Calculated properties

Formula; System; Theory; Remark; Adsorption energy for molecular (undissociated) adsorption, negative if favourable [eV]
α-cristobalite SiO2(101) with 4.9 Cl per nm²; (dimethylamino)trimethylsilane adsorbed, 1.63 nm² cell; r2SCAN+rVV10; not checked against measurements; -0.41
amorphous HfO2 with 6.7 OH per nm²; "MoCl5 adsorbed on a full inhibitor layer of butylphosphonic acid (bound by BuPO3H2 + OH* → PC4H10O3* + H2O; 3.3 per nm²), less one molecule per cell,, 1.19 nm² cell"; r2SCAN+rVV10; "not checked against measurements; includes a rearrangement of the surface; one patch of a glass that a learned potential made"; -1.44
clean W(110) surface; imidazole adsorbed, A = 1.13 nm² per cell; r2SCAN+rVV10; -; -2.85
clean Ru(0001) surface; "tricarbonyl(trimethylenemethane)ruthenium adsorbed on a full inhibitor layer of hexanethiol (bound by HexSH → C6H13S* + ½ H2; 5.7 per nm²), A = 1.57 nm² per cell"; r2SCAN+rVV10; not checked against measurements; -0.32
clean Cu(111) surface; "RuO4 adsorbed on a full inhibitor layer of diethyl sulfide (bound by Et2S → C4H9S* + ½ H2; 2.7 per nm²), A = 1.48 nm² per cell"; rev-vdW-DF2//r2SCAN+rVV10; "not checked against measurements; the inhibitors move aside, over an unknown barrier"; -2.65
non-crystalline Al₂O₃ with 7.2 surface OH groups per square nanometer; "MoO2Cl2 adsorbed on a full inhibitor layer of acetylacetone (enol) (bound by Hacac + OH* → C5H7O2* + H2O; 3.6 per nm²), A = 1.11 nm² per cell"; rev-vdW-DF2//r2SCAN+rVV10; "not checked against measurements; one patch of a glass that a learned potential made; the slab has a lower form"; -0.35
amorphous Si3N4 with 4.3 NH2 and 4.3 NH per nm²; tetrakis(dimethylamido)hafnium adsorbed, 1.16 nm² cell; rev-vdW-DF2//r2SCAN+rVV10; "not checked against measurements; one patch of a glass that a learned potential made; the adsorbed molecule has a nearly broken bond; the slab has a lower form"; -0.98
clean (100) surface of TiN; "tetrakis(dimethylamido)hafnium adsorbed on a full inhibitor layer of butylphosphonic acid (bound by BuPO3H2 → PC4H10O3* + ½ H2; 5.6 per nm²), A = 1.78 nm² per cell"; optB88-vdW//r2SCAN+rVV10; "not checked against measurements; its electronic state is in doubt"; -0.74